Calculated properties

Crystal, System, Method, Ground-state spin multiplicity
gaseous PtF3⁻, anion of: platinum trifluoride, ωB97M-V//ωB97X-D3(BJ), 1
gaseous Ga(tBu), name: (tert-butyl)gallium, ωB97M-V//ωB97X-D3(BJ), 1